Calculated properties

Compound  Space group  System  Functional  Remark  Result
Ta2NbWCo12  I4/mmm  -  PBE  -  electronic density of states near the Fermi level (within about 0.4 eV) 0.950 states/eV per atom
Mo2ReS8Ta  Pmm2, orthorhombic  -1.5% biaxial strain parallel to (010), zero out-of-plane strain  r2SCAN+D3(BJ)  -  electronic density of states near the Fermi level (within about 0.4 eV) 0.385 states/eV per atom; strain-induced change in total energy 7.203 meV/atom; mean in-plane stress σ_∥ (positive = tensile) -4.140 GPa
Ti2Al3C4  P63/mmc  -  r2SCAN  -  electronic density of states near the Fermi level (within about 0.4 eV) 0.152 states/eV per atom
Mo6S8Sb  R-3, rhombohedral  -  PW91  doubtful  electronic density of states near the Fermi level (within about 0.4 eV) 0.386 states/eV per atom
ISb2Se8  I422, tetragonal  -  PW91  -  electronic density of states near the Fermi level (within about 0.4 eV) 0.419 states/eV per atom
CdS  P-6m2, hexagonal  -  LDA  -  electronic density of states near the Fermi level (within about 0.4 eV) 0.237 states/eV per atom
Cu6TeSe5  P3m1  +2% biaxial strain in the (0001) plane, other dimensions held  LDA  doubtful: the k-mesh, or the interpolation on it, may be too coarse  electronic density of states near the Fermi level (within about 0.4 eV) 0.378 states/eV per atom
VW3Ge2Si6  Cm  +2% biaxial strain in the (100) plane  PBEsol  -  electronic density of states near the Fermi level (within about 0.4 eV) 0.269 states/eV per atom; strain-induced change in total energy 14.99 meV/atom; mean in-plane stress σ_∥ (positive = tensile) 8.652 GPa
MgNiCr4O8  F-43m  -  SCAN  -  electronic density of states near the Fermi level (within about 0.4 eV) 0.292 states/eV per atom; DOS spin polarization near E_F -69.35 %; largest local spin magnetic moment μ_spin 2.851 Bohr magnetons
CdMn2O3  C2/m, monoclinic  ferromagnetic (010) planes stacked antiferromagnetically  LDA  doubtful  electronic density of states near the Fermi level (within about 0.4 eV) 0.166 states/eV per atom
W2Mo2Se3Te5  Pm  -1.5% biaxial strain in the (001) plane  r2SCAN+D3(BJ)  -  electronic density of states near the Fermi level (within about 0.4 eV) 0.238 states/eV per atom; strain-induced change in total energy 5.990 meV/atom; mean in-plane stress σ_∥ (positive = tensile) -2.792 GPa
S8SnTi2W  C2/m, monoclinic  +1% strain applied along the [001] axis  PBE  -  electronic density of states near the Fermi level (within about 0.4 eV) 0.386 states/eV per atom; strain-induced change in total energy 0.323 meV/atom; applied uniaxial stress (σ > 0 for tension) 0.642 GPa